Simulation summary

| Crystal | Symmetry | System | Functional | Remark | Isotropic hyperfine constant a_iso of ¹³⁹La [MHz] | ¹³⁹La dipolar hyperfine term A_dip (A∥ = A_iso + 2A_dip) [MHz] |
|---|---|---|---|---|---|---|
| hexagonal La2O3 | P-3m1 | Al on La's site next to interstitial H, charge 0, spin 1/2, about C1 symmetry, nucleus: La with 7 O at 2.41 to 2.99 Å, 3.8 Å from the atom with the most spin | DD-PBE0 on HSE06 geometries | this charge is never the stable one; the cell is far too small for this state; the isotropic part lacks core polarization | 29.5 | 10.2 |